| Crystal | System | Theory | Remark | Reaction threshold energy from thermochemistry at 0 K [eV] |
|---|---|---|---|---|
| gas-phase ion-pair formation e⁻ + Si(NMe2)3(OH) → Si(NMe2)2(OH)⁻ + NMe2⁺ (rearranged) + e⁻ | - | r2SCAN-D4//ωB97X-D3(BJ) | not checked against measurements | 8.94 |
| gas-phase dissociative electron attachment e⁻ + InMe2(iPr-amd) → InMe(iPr-amd) + CH3⁻ | iPr-amd: N,N'-diisopropylacetamidinato | B2GP-PLYP-D3(BJ)//ωB97X-D3(BJ) | not checked against measurements | 2.80 |
| gas-phase dissociative ionization e⁻ + BMe2(tBu) → BMe2 + tBu⁺ + 2 e⁻ | - | ωB97M-V//ωB97X-D3(BJ) | not checked against measurements | 10.64 |
| gas-phase dissociative electron attachment e⁻ + As(OH)(OiPr)2 → As(OiPr)2 + OH⁻ | - | ωB97M-V//ωB97X-D3(BJ) | not checked against measurements | 2.18 |
| gas-phase dissociative ionization e⁻ + RhCp(N2) → RhCp⁺ + N2 + 2 e⁻ | - | CCSD(T)//ωB97X-D3(BJ) | not checked against measurements; some of this molecule's thresholds have a large triples correction; a ground state's spin is unsure | 7.31 |
| gas-phase ion-pair formation e⁻ + As(NEtMe)2(OH) → As(NEtMe)2⁺ + OH⁻ + e⁻ | - | r2SCAN-D4//ωB97X-D3(BJ) | not checked against measurements | 7.56 |
| gas-phase dissociative ionization e⁻ + ScPhCl2 → ScCl2 + Ph⁺ + 2 e⁻ | - | B2GP-PLYP-D3(BJ)//ωB97X-D3(BJ) | not checked against measurements | 11.86 |
| dissociation of an isolated Nb(CF3)Cl4 molecule into Nb(CF3)Cl3 and Cl⁻ upon capture of a free electron | - | r2SCAN-D4//ωB97X-D3(BJ) | not checked against measurements | -0.24 |